Compound & Symmetry & System & Theory & Remark & E$_f$ [eV] \\
\hline
Sc$_3$Ru$_2$In$_3$ & P31m, No. 157 & neutral Sc$_{\mathrm{In}}$ defect, 24-atom cell, chemical potentials of the pure elements & HSE06 & doubtful: it includes the strain energy of another functional's geometry & -0.16 \\
Al6As5Sb & Pmm2 & neutral Sb interstitial, 48-atom cell, from the pure elements & r²SCAN & - & 4.29 \\
Zn$_2$SSe & Pmc2$_1$, No. 26 & neutral V$_{\mathrm{Zn}}$ defect (site 4 of 4), 32-atom cell, chemical potentials of the pure elements & r2SCAN+D4 & - & 4.11 \\
Tl$_3$FeCl$_5$ & Fmmm, No. 69 & neutral V$_{\mathrm{Tl}}$ defect (9-fold site), 36-atom cell, chemical potentials of the pure elements & r²SCAN & doubtful: this method may have relaxed the cell to another structure than the given one & 1.08 \\
Ca$_3$Hf$_2$ZrAs$_6$ & C2/m, No. 12 & neutral V$_{\mathrm{Hf}}$ defect, 36-atom cell, chemical potentials of the pure elements & LAK & doubtful: it includes the strain energy of another functional's geometry & 5.84 \\
ThP$_2$S$_6$ & P4$_2$/m, No. 84 & neutral V$_{\mathrm{S}}$ defect (2-fold site), 36-atom cell, chemical potentials of the pure elements & r2SCAN+D3(BJ)-ATM & - & 1.44 \\
MnNi2Al4 & R-3m & neutral Ni vacancy, 28-atom cell, from the pure elements & GGA-PBEsol & - & 2.16 \\
Pb$_5$SSe$_3$Te & Cm, No. 8 & neutral V$_{\mathrm{Se}}$ defect (site 1 of 3), 30-atom cell, chemical potentials of the pure elements & TM & doubtful: it includes the strain energy of another functional's geometry & 2.39 \\
Ba$_2$AgZn$_3$Sn$_4$ & P$\bar{4}$m2, No. 115 & neutral Sn$_{\mathrm{i}}$ defect, 30-atom cell, chemical potentials of the pure elements & HSE06 & doubtful: it includes the strain energy of another functional's geometry & 1.99 \\
CaPd$_2$In$_7$ & I4/mmm, No. 139 & neutral V$_{\mathrm{Pd}}$ defect, 30-atom cell, chemical potentials of the pure elements & r²SCAN & - & 1.83 \\
Cu$_5$ZnO$_8$ & F$\bar{4}$3m, No. 216 & neutral V$_{\mathrm{O}}$ defect (next to 4 Cu), 28-atom cell, chemical potentials of the pure elements & N12 & doubtful: it includes the strain energy of another functional's geometry & 0.15 \\
Hf$_4$SnSe$_{10}$ & C2/m, No. 12 & neutral V$_{\mathrm{Se}}$ defect (site 2 of 5), 30-atom cell, chemical potentials of the pure elements & rev-vdW-DF2 & doubtful: it includes the strain energy of another functional's geometry & 2.17 \\
IrCo$_5$ & Cm, No. 8 & neutral V$_{\mathrm{Co}}$ defect (site 1 of 5), Co-rich limit, 36-atom supercell & GGA-PBEsol & - & 2.04 \\
Hf$_5$Ru$_4$Zn & P4/mmm, No. 123 & neutral V$_{\mathrm{Zn}}$ defect, 40-atom cell, chemical potentials of the pure elements & r2SCAN+SOC & doubtful: it includes the strain energy of another functional's geometry & 1.72 \\
Pb3Mn3P2TeO14 & P321 & neutral Te-on-Pb antisite, 46-atom cell, from the pure elements & r2SCAN+rVV10 & not the ground state; doubtful: it includes the strain energy of another functional's geometry & 2.86 \\
GaAl$_5$N$_6$ & Amm2, No. 38 & neutral V$_{\mathrm{N}}$ defect (site 5 of 6), 48-atom cell, chemical potentials of the pure elements & SCAN+rVV10 & doubtful: it includes the strain energy of another functional's geometry & 6.11 \\